[PBEsol on HSE06 geometries] gallium nitride, B_Ga–N_i center, charge +2, spin 1/2, about Cs symmetry, nucleus: Ga with 4 N at 1.91 to 2.00 Å, 2.78 Å from the atom with the most spin, mean of 4 alike: CQ(⁶⁹Ga) = 30.1 MHz, spin density integrated over the atom's Voronoi cell = 0.024 electrons